Calculated properties

The 14 O atoms (those within 4 Å of the defect) at an O vacancy holding one H (charge +1; as H on metal; the missing O was bonded to 2 In, 1 Ga and 1 Zn; nearest metals Zn at 2.1 Å, Ga at 2.2 Å, In at 2.6 Å, In at 2.7 Å and Ga at 3.3 Å) in amorphous InGaZnO4 of low density (4.75 g/cm³) was studied in r2SCAN (remark: not checked against measurements; a learned potential made the glass; without the cell's charged background, about 0.2 eV higher per unit of positive charge), where its mean O 1s ΔBE (initial state, same atoms, defective minus defect-free) equals 0.24 eV.
Within scalar-relativistic PBE0, a neutral Ge atom interacting with a neutral Rb atom in vacuum (lowest electronic state found, spin-unrestricted) (remark: unlike r2SCAN's) is found to have a number of excess majority-spin electrons at a distance of 0.5 Å of 1 and a number of excess majority-spin electrons at a distance of 2.2 Å of 1.
Within HSE06, the H interstitial in HfZrO4 [P21, #4] (an ordered alloy) is found to have a r_min(H–O), charge state q = +1 of 0.97 Å and a r_min(H–Zr), charge state q = -1 of 1.94 Å.
Within rev-vdW-DF2, the step in which adsorbed CH2CH and adsorbed O react to give adsorbed CH2C and adsorbed OH on Ru(0001) (remark: this method missed its lab check) is found to have an activation energy relative to the separately adsorbed reactants of 1.30 eV.
Within HSE06 ΔSCF on r2SCAN+rVV10 geometries, an O atom (in CHO2; bonded to C, and to Hf of the surface) of reacted HCOOH (split into CHO2 (on Hf) and H (on O)) on hydroxylated (-111) facet of m-HfO2 bearing 2.3 terminal and 2.3 bridging OH groups plus 2.3 adsorbed H2O per nm² (coverage 0.76 per nm²) (remark: not checked against measurements; other products may be lower) is found to have an O 1s XPS chemical shift referenced to the O atom bonded to C in the free HCOOH molecule of -1.98 eV.
vacancy-compensated antipolar Pbca-Hf0.5Zr0.5O2 (6.25 cation% Al, 6.25 cation% Sc, 3.12% of O sites vacant) (stress-free, one quasi-random Hf14Zr14Al2Sc2O62 cell) was studied in PBEsol (remark: not checked against measurements), where its pseudocubic lattice parameter, shortest axis equals 5.008 Å, its intermediate pseudocubic lattice parameter equals 5.042 Å and its maximum pseudocubic lattice parameter equals 5.181 Å.
the gas-phase reaction SeH(NiPr2) → Se + HNiPr2 was studied in CCSD(T)//PBE0-D3(BJ) (remark: not checked against measurements), where its ΔH_rxn at 298 K equals 111.0 kJ/mol.
Within ωB97M-V/SMD//B3LYP-D4, the attack of HF in water that breaks the Si-Si bond of SiH(GeH3)(SiH3)-SiH3 (a model cluster for SiGe) (3 further explicit waters, etchant at 1 mol/L, associative path) (remark: this method missed its lab check; the change with temperature is unreliable) is found to have a Δ‡G at 80 °C (greatest increase from the reactants or any preceding local minimum) of 129.5 kJ/mol and a decadic logarithm of the Eyring–Polanyi rate per bond in s⁻¹ at 80 °C with etchant at 1 mol dm⁻³ of -6.3.
Within rev-vdW-DF2, Ge_Pt in PtSi(011) (Si-terminated, site depth 4.0 Å) (axes b < a < c) is found to have a Ge height above the topmost atoms of the clean surface of -3.93 Å, a Ge off-centering distance of 0.15 Å, a nearest Ge–Si separation of 2.44 Å, a nearest Ge–Pt separation of 2.74 Å, a Bader charge of the germanium atom of 0.06 e and a maximum displacement of the host atoms of 0.18 Å.
A C atom (in a molecule with no bond to the surface; bonded to 3 C and Ru; one of 3 alike) of intact adsorbed (2,4-dimethylpentadienyl)(ethylcyclopentadienyl)ruthenium on a-SiO2 with OH coverage of 4.1 nm⁻² (coverage 0.69 per nm²) was studied in HSE06 ΔSCF on r2SCAN+rVV10 geometries (remark: its lab check passed, but had no case like this; one small patch, and a learned potential made the glass; the surface is metastable, as it has a lower form), where its E_B(C 1s) (adsorbate-free surface E_vac = 0, calibrated to one experimental line) equals 290.51 eV.
Within r2SCAN, As substituting for Si at the coincidence interface of B20 CoSi(001) with Ta-terminated WC-type TaN(0001) (one solute atom per 1.54 nm², matched at 8:21 surface cells, rotated by 0°, TaN strained by -0.5% and -1.5%) (remark: this method missed its lab check; an idealized interface, with no sites tried inside the TaN; the host has moments that may be an artifact; the interface was relaxed in a higher electronic state; the conductor would break within itself first) is found to have a ΔW_sep per solute atom (Rice-Wang), solute on the CoSi fracture surface, negative for embrittlement of -1.08 eV and a ΔW_sep (solute on the CoSi fracture surface) of -0.11 J/m^2.
One He atom in amorphous SiOCN with 11% H (modelled as Si40O40N18C10H14) (at one cell's bottleneck, in a ring of 11 Si, 2 C, 2 N and 7 O atoms, centred 2.25 Å from the nearest atom of the undisturbed glass, closest contact He to H 2.28 Å) was studied in rev-vdW-DF2 on r2SCAN+rVV10 geometries (remark: not checked against measurements; the glass is a bond-switching model), where its permeation barrier (highest point on the lowest-barrier path through the glass, relative to the free gas) equals 0.03 eV and its migration barrier from the lowest-energy site to the highest saddle point on the most favorable path through the glass equals 0.08 eV.
Within r2SCAN ΔSCF, an In atom (neighbours O at 2.02, 2.06, 2.15, 2.22 and 2.53 Å; nearest metal Ga at 2.98 Å; 3.55 Å from the defect) at interstitial H (charge +1; as a hydroxyl; nearest metals Ga at 2.3 Å, Ga at 2.5 Å, Zn at 2.6 Å, In at 2.7 Å and Zn at 3.2 Å) in amorphous oxide with a metal composition of In:Ga:Zn = 2:2:1 (remark: not checked against measurements; a learned potential made the glass; without the cell's charged background, about 0.2 eV higher per unit of positive charge) is found to have an In 3d core-level binding energy shift relative to the In average in the defect-free film of 0.68 eV.
Co at the Σ13 (320)[001] symmetric tilt grain boundary in fcc Cu (one solute atom per 0.69 nm²) was studied in r2SCAN (remark: only its sign was checked against measurements), where its Δ(2γ_int) per solute atom in the Rice-Wang model, solute at its most stable site on either fracture surface (negative = embrittling) equals -0.01 eV and its segregation-induced change in ideal work of fracture per unit area, solute at its most stable site on either fracture surface equals 0.00 J/m^2.
an isolated pair of neutral Cl and Pd atoms (lowest electronic state found, relative to the separate atoms) was studied in scalar-relativistic PBE0 (remark: not checked against measurements), where its interaction potential at an internuclear distance of 0.6 Å equals 814.0 eV, its interaction potential at an internuclear distance of 0.7 Å equals 492.3 eV, its interaction potential at an internuclear distance of 0.8 Å equals 292.5 eV, its interaction potential at an internuclear distance of 0.9 Å equals 173.9 eV, its interaction potential at an internuclear distance of 1 Å equals 105.6 eV and its interaction potential at an internuclear distance of 1.1 Å equals 65.61 eV.
the reaction C2H2* → 2 CH* on Al/Rh-terminated RhAl(110) was studied in rev-vdW-DF2 (remark: this method missed its lab check), where its forward activation barrier from the adsorbed reactant equals 2.02 eV and its apparent activation energy relative to the gas-phase reactant equals -0.36 eV.